DFT results

Q: What does DFT-r2SCAN give for oxygen vacancy (V_O) close to the interface between amorphous HfO2 and amorphous Al2O3 (5.0 Å into the amorphous Al2O3 from interface 1, total charge +1, reaction: H in the O vacancy → the vacancy + H on a nearby anion) (remark: one path at one site in one model; the end is hardly a minimum; the products have a lower arrangement; not checked against measurements)?
A: The ETS − EFS is 0.04 eV and the reaction energy is 2.88 eV.

Q: What does DFT-PBEsol give for Ruddlesden-Popper Ca3Hf2O7 (stress-free, space group Cmc21, the ideal Ruddlesden-Popper cell's axes a ≤ b)?
A: The a-axis length is 4.002 angstrom, the lattice parameter b is 4.002 angstrom, the c-axis lattice constant is 19.688 angstrom and the formula unit volume Vfu is 157.63 Å^3.

Task: estimate the r2SCAN ΔSCF on r2SCAN+rVV10 geometries result for a surface Ir atom (bonded to 9 Ir, and to Si of the adsorbate; 1.2 Å below the adsorbate-free surface's top heavy atom) beside intact adsorbed SiH2 on Ir(111)-(2×2)-O (θ = 1/4, fcc sites) (surface coverage 0.98 nm⁻²) (remark: its lab check passed, but had no case like this; at best metastable, as a reacted form is lower; a bond of the surface opens).
Answer: Ir 4f7/2 binding energy (referenced to the Fermi level, calibrated to one measured line) 60.28 eV, Ir 4f7/2 CLS relative to the substrate component -0.53 eV, Ir 4f7/2 core-level shift excluding final-state screening, relative to the same line of the substrate -0.73 eV and final-state term of ΔEB(Ir 4f7/2) relative to the substrate peak 0.20 eV

Q: What does PBEsol ΔSCF on r2SCAN geometries give for a W atom (bonded to 14 W at 2.73 to 3.21 Å; 4.5 Å into the electrode from the electrode's outer plane) in a stack of amorphous HfO2 between W(110) electrodes with 6.2 more O per nm² (remark: atoms' shifts narrowly missed their lab check; one small model of the interface; the stack has a lower, rebuilt form)?
A: The W 4f7/2 binding energy relative to the Fermi level, calibrated to one measured line is 31.11 eV, the XPS binding-energy shift of W 4f referenced to the average line in the electrode's interior is -0.01 eV, the initial-state contribution to the W 4f core-level shift relative to the mean line inside the electrode is -0.01 eV and the final-state component of the W 4f CLS (vs. mean line in the electrode interior) is 0.00 eV.

Task: estimate the HSE06-D3(BJ)//r2SCAN+rVV10 result for hexamethyldisilazane adsorbed on amorphous Si3N4 with 4.3 NH2 and 4.3 NH per nm² (1.16 nm² cell) (remark: not checked against measurements; one patch of a glass that a learned potential made; the slab has a lower form).
Answer: molecular adsorption energy, E(surface + molecule) − E(surface) − E(molecule) -0.97 eV

Task: estimate the r2SCAN ΔSCF on r2SCAN+rVV10 geometries result for a Cl atom (bonded to Si of the surface) of reacted ZrCl4 (split into Cl3Zr (on O) and Cl (on Si)) on dried amorphous SiO2 substrate with exposed, strained silicon sites and 1.4 × 10¹⁴ free OH groups per cm² (surface coverage 0.69 nm⁻²) (remark: its lab check passed, but had no case like this; one small patch, and a learned potential made the glass; the surface is metastable, as it has a lower form; other products may be lower).
Answer: Cl 2p3/2 core ionization energy (relative to the vacuum level of the surface with no adsorbate, calibrated using one experimental peak) 206.00 eV

Task: estimate the PBEsol on HSE06 geometries result for interstitial Cu in α-Al2O3 in R-3c (charge 0, spin 1/2, about C1 symmetry, nucleus: O with 3 Al at 1.80 to 1.89 Å and 1 Cu at 2.03 Å, 2.45 Å from the atom with the most spin) (remark: this charge is never the stable one).
Answer: isotropic ¹⁷O HFCC -173 MHz, electron–nuclear dipolar coupling constant T for ¹⁷O (A∥ = A_iso + 2T) -15.9 MHz and net unpaired spin inside the atomic Voronoi polyhedron 0.112 electrons

Q: What does harmonic transition-state theory on RPBE//rev-vdW-DF2 give for the reaction MoI4* + SiH3* → MoI3* + SiH3I* on Si-terminated Mo3Si(110) (remark: only an estimate, as no saddle converged)?
A: The log10(k_rev/s⁻¹) at 300 °C, per site at unit coverages is -2.0.

Q: What does DFT-HSE06 give for the complex formed by Pt on a lattice site and a F interstitial (Pt_Si–F_i) in elemental silicon (Si) (charge 0, spin 1/2, about Cs symmetry, nucleus: Si with 4 Si at 2.35 to 2.37 Å, 3.81 Å from the atom with the most spin, mean of 2 alike) (remark: sensitive to the k-mesh; the isotropic part lacks core polarization)?
A: The weakest principal silicon-29 hyperfine coupling is -22.6 MHz, the intermediate-magnitude principal value of the ²⁹Si hyperfine tensor is -24.3 MHz and the ²⁹Si HF tensor principal value Aii (largest in magnitude) is -34.6 MHz.

Q: What does DFT-r2SCAN give for an O atom (neighbours In at 2.04 Å (which has 5 O), In at 2.09 Å (6 O), In at 2.20 Å (6 O); 2.33 Å from the defect) at interstitial H (charge -1; as H on metal; nearest metals In at 1.8 Å, In at 2.3 Å, In at 2.5 Å, In at 2.5 Å and In at 3.2 Å) in In2O3 (amorphous) (remark: such values missed their lab check; a learned potential made the glass; usually not the lowest form at this charge)?
A: The ¹⁷O C_Q is 4.51 MHz and the EFG asymmetry parameter η is 0.28.

Task: estimate the rev-vdW-DF2 result for the elementary step CH3OH* + * → CH3O* + H* on Ru(10-11) (remark: this method missed its lab check).
Answer: barrier height from the adsorbed reactant to the transition state 0.48 eV and apparent activation energy relative to the gas-phase reactant -0.34 eV

Q: What does HSE06 on r2SCAN geometries give for an In atom (neighbours O at 2.06, 2.09, 2.10, 2.10 and 2.32 Å; nearest metal Zn at 2.85 Å; 2.62 Å from the defect) at interstitial H (charge 0; as H on metal; nearest metals Zn at 2.2 Å, In at 2.5 Å, In at 2.6 Å, In at 2.9 Å and Zn at 3.0 Å) in amorphous oxide of In and Zn in the atomic ratio 1:2 (remark: a learned potential made the glass; the structure isn't a minimum in HSE06; this form is never the stable one in HSE06)?
A: The s-orbital spin population in the atom's PAW sphere is -0.003 electrons, the p-projected spin density integrated over the atomic PAW sphere is -0.003 electrons and the local d spin magnetization in the PAW sphere is 0.001 electrons.

Q: What does r2SCAN+rVV10 give for HCOOH adsorbed on amorphous Si2N2O with 1.7 NH2, 3.4 OH and 3.4 NH per nm² (coverage 0.85 per nm², intact) (remark: one small patch, and a learned potential made the glass; the surface is metastable, as it has a lower form)?
A: The shortest O-H···N hydrogen bond length, from adsorbate H to acceptor N is 1.59 angstrom, the largest Δd(O-H) on adsorption is 0.077 angstrom, the largest Δd(C-O) on adsorption is -0.036 angstrom and the largest Δd(C-H) on adsorption is 0.002 angstrom.

Task: estimate the DFT-HSE06 result for interstitial hydrogen in amorphous indium zinc oxide (In:Zn = 1:1) (number of atoms: 162, sample index: 1) (remark: a learned potential made the glass; the activation energy is too high, to judge by measurements).
Answer: migration energy for long-range transport measured from the global-minimum site, charge state +1 1.20 eV

Q: What does r2SCAN-D4//ωB97X-D3(BJ) give for the gas-phase dissociation Ge(CH2Ph)Cl3 → Ge(CH2Ph)Cl2 + Cl (remark: not checked against measurements)?
A: The ΔE_diss(0 K) is 3.86 eV.

Task: estimate the rev-vdW-DF2//r2SCAN+rVV10 result for the reaction Cu* + 2 Hhfac(g) → Cu(hfac)2(g) + H2(g) at the added Cu atom (originally bonded to 3 Cu) on Cu(111) with an adatom (1.37 nm² cell) (remark: not checked against measurements).
Answer: overall reaction energy per atom removed 0.22 eV

Q: What does HSE06 on r2SCAN geometries give for an O atom (bonded to 1 Ga and 3 Zn at 1.84 to 2.10 Å) in amorphous In-Ga-Zn oxide (In:Ga:Zn = 1:3:2) (defect-free, quenched sample 4) (remark: such values missed their lab check; a learned potential made the glass)?
A: The ¹⁷O C_Q is -1.86 MHz.

Task: estimate the r2SCAN+rVV10 result for single sodium adatom on suspended monolayer PtS2 (1T polytype) without defects (where the adatom comes to rest).
Answer: Na Bader charge 0.89 e and closest Na–S distance 2.78 angstrom

Q: What does rev-vdW-DF2//r2SCAN+rVV10 give for the reaction MoCl5 → MoCl4* + Cl* at a full inhibitor layer of 1,3-diisopropylimidazol-2-ylidene (bound by IiPr → C9H15N2* + ½ H2; 1.3 per nm²), less one molecule per cell, on bare W(110) slab (lateral cell area: 1.48 nm²) (remark: not checked against measurements)?
A: The ΔE_rxn (separated reactants → adsorbed products) is -6.44 eV.

Q: What does transition-state theory with Eckart tunneling on r2SCAN-D4//ωB97X-D3(BJ) give for the exchange reaction Rh(CH2CHCH2)3(g) + SiH(CH3)3(g) → RhH(CH2CHCH2)2(g) + Si(CH2CHCH2)(CH3)3(g) (remark: not checked against measurements)?
A: The common logarithm of the high-pressure limiting rate coefficient in cm³ molecule⁻¹ s⁻¹ at 100 °C is -34.0, the common logarithm of the high-pressure limiting rate coefficient in cm³ molecule⁻¹ s⁻¹ at 200 °C is -30.2, the common logarithm of the high-pressure limiting rate coefficient in cm³ molecule⁻¹ s⁻¹ at 300 °C is -27.6 and the common logarithm of the high-pressure limiting rate coefficient in cm³ molecule⁻¹ s⁻¹ at 400 °C is -25.8.

Q: What does DFT-r2SCAN give for Ca3Ag2Al7 in R-3m (r2SCAN structure)?
A: The average Fermi velocity is 7.34 ×10⁵ m/s.

Task: estimate the DFT-r2SCAN result for an O atom (bonded to 1 In, 1 Ga and 2 Zn; 3.96 Å from the defect) at interstitial H (charge +1; as a hydroxyl; nearest metals In at 2.5 Å, In at 2.6 Å, Zn at 2.7 Å, In at 2.8 Å and Zn at 2.8 Å) in amorphous In-Ga-Zn oxide (In:Ga:Zn = 1:1:2) (remark: not checked against measurements; a learned potential made the glass; without the cell's charged background, about 0.2 eV higher per unit of positive charge; with the core hole its sign may differ).
Answer: initial-state oxygen 1s core-electron binding energy minus its mean value in the film without defects -0.55 eV and initial-state O 1s core-level binding energy shift relative to the same atom in the defect-free structure -0.03 eV

Task: estimate the r2SCAN molecular dynamics result for one impact of a neutral 35 eV Ar atom on fluorinated monoclinic HfO2(-111), with 18.3 F per nm² (incident along the normal, aimed at a point 0.1 Å from the highest Hf atom, on a line that passes 0.54 Å from F 1.8 Å above the top and 0.10 Å from Hf at the top, slab at 0 K) (remark: not checked against measurements; one trajectory, not a mean).
Answer: Ar kinetic energy after reflection 4.96 eV, E_f/Ei of the scattered Ar 14.2 %, θ_out of reflected Ar w.r.t. the surface normal 49 ° and scattering angle of reflected Ar relative to the incident direction 131 °

Task: estimate the RPBE//rev-vdW-DF2 result for the reaction N(CH3)2* → CH3NCH2* + H* on Si-terminated tetragonal MoSi2(112) precovered with 1.6 N(CH3)2 per nm² (simulation cell of 1.24 nm² in the surface plane) (remark: not checked against measurements).
Answer: reaction energy for separately adsorbed reactants and products 0.36 eV

Q: What does r2SCAN ΔSCF on r2SCAN+rVV10 geometries give for a C atom (in C2H5O; bonded to 2 H, O and C) of reacted Si(OEt)4 (split into C6H15O3Si (on O and Zn) and C2H5O (on Zn)) on clean amorphous InGaZnO4 surface (surface coverage 0.86 nm⁻²) (remark: not checked against measurements; one small patch, and a learned potential made the glass; other products may be lower)?
A: The core-level C 1s binding-energy shift (relative to C bonded to 2 H, O and C in gaseous Si(OEt)4) is -0.13 eV, the initial-state part of the C 1s shift (relative to C bonded to 2 H, O and C in gaseous Si(OEt)4) is 0.95 eV and the final-state (screening) part of the C 1s shift (relative to C bonded to 2 H, O and C in gaseous Si(OEt)4) is -1.08 eV.

Q: What does one-shot HSE06 on r2SCAN+rVV10 orbitals and geometries give for an unsupported (011) nanosheet comprising 8 cationic layers of m-ZrO2 (P21/c) (38 Å² surface cell, 1 HF added to each of the top and bottom faces) (remark: not checked against measurements)?
A: The specific surface energy (mean of both faces, relative to the crystal and free HF at 0 K) is 0.3 J m⁻², the ΔE vs. bulk m-phase (P21/c) and free HF at 0 K is 101.6 meV per cation and the mean HF uptake energy per molecule, relative to the adsorbate-free film (negative if downhill) is -2.706 eV.

Q: What does ωB97M-V//ωB97X-D3(BJ) give for the gas-phase DEA channel Ni(CO)3(thf) + e⁻ → Ni(CO)3⁻ + THF (thf: tetrahydrofuran) (remark: not checked against measurements)?
A: The thermochemical onset at 0 K is -0.52 eV.

Task: estimate the DFT-r2SCAN result for an O atom (bonded to 2 In, 1 Ga and 1 Zn; 2.52 Å from the defect) at an O vacancy holding one H (charge +1; as H on metal; the missing O was bonded to 1 In, 1 Ga and 2 Zn; nearest metals Zn at 2.0 Å, Zn at 2.0 Å, Ga at 2.2 Å, In at 2.9 Å and Zn at 3.1 Å) in amorphous phase of In-Ga-Zn-O with 2:1:2 cation stoichiometry (remark: not checked against measurements; a learned potential made the glass; includes a lasting rearrangement of the glass; without the cell's charged background, about 0.2 eV higher per unit of positive charge; with the core hole its sign may differ).
Answer: initial-state oxygen 1s core-electron binding energy minus its mean value in the film without defects 0.13 eV and initial-state O 1s core-level binding energy shift relative to the same atom in the defect-free structure 0.17 eV

Task: estimate the r2SCAN-D4//ωB97X-D3(BJ) result for the gas-phase dissociative ionization e⁻ + HfCl4(CO) → HfCl4⁺ + CO + 2 e⁻ (remark: not checked against measurements).
Answer: thermochemical onset at 0 K 11.48 eV

Task: estimate the r2SCAN+rVV10 result for the etch step *NH + HCl(g) → Cl (on 1 Al) + *NH-H (HCl splitting its H-Cl bond; once the site has reacted with 1 HCl) on bare AlN(10-10) (0.93 nm² cell).
Answer: N-H distance at the transition state (a bond that the reaction forms) 1.68 Å, scissile Cl–H bond length in the transition structure 1.39 angstrom and lower bound on the imaginary frequency of the transition state 203 cm^-1

Task: estimate the optB88-vdW//rev-vdW-DF2 result for the CHC(CF3)O + O → CC(CF3)O + OH reaction with all species adsorbed on Rh(111) (remark: not checked against measurements).
Answer: reaction energy for separately adsorbed reactants and products 0.27 eV

Task: estimate the r2SCAN+rVV10 result for polar orthorhombic (Pca21) Hf0.5Zr0.5O2 with Y on 12.5% of the cation sites and compensating vacancies on 3.12% of the O sites ((111) film at 0% biaxial strain, one quasi-random Hf14Zr14Y4O62 cell, single domain, axis 1 the long one and 3 along the polarization as counted from fluorite).
Answer: clamped-ion term e33^(0) 0.50 C/m², e33 − e33^(0), with e33^(0) the clamped-ion term -1.12 C/m² and clamped-ion elastic constant C33 422 GPa